Calculated properties

Crystal & Space group & Functional & Remark & Result \\
\hline
NbMoRu & P4/nmm & HSE06 & - & mean density of states in a window of roughly ±0.2 eV centred on EF 0.443 states/eV per atom \\
TiZrGe2Si2 & F222 & HSE06 & - & formation energy from the elements -0.50 eV per atom \\
Na3SbS2Se2 & Fmm2 & r²SCAN & - & cell volume per atom 25.1 Å³ per atom \\
Li2SrCaAs2 & #164 & r²SCAN & - & formation energy from the elements -1.22 eV per atom \\
Li4Se3S & P3m1 & MACE-MPA-0 (machine-learned potential) & - & lowest optical phonon frequency at Γ (imaginary shown as negative) 32.63 cm^-1 \\
Ti2HfSn & #63 & optPBE-vdW & - & formation energy from the elements -0.29 eV per atom \\
B2CSe & #122 & SevenNet-l3i5 (machine-learned potential) & - & formation energy from the elements 0.01 eV per atom \\
Rb2SrSnPbSe4 & #8 & HISS & doubtful: it includes the strain energy of another functional's geometry & alloy formation enthalpy from the C2/m parent compounds Rb2SrSn2Se4 and Rb2SrPb2Se4 -0.396 meV per atom \\